gas-phase reaction BMe2(acac) → BMe2 + acac, acac: acetylacetonato | PBE0-D3(BJ) | R(B-O_LG) in the reactant, LG = leaving group 1.551 Å | total bond order to the leaving ligand (Wiberg-Mayer analysis) 1.39 | QTAIM charge of the leaving ligand in the reactant -0.79 e | electronic dissociation energy to frozen fragments 618 kJ mol⁻¹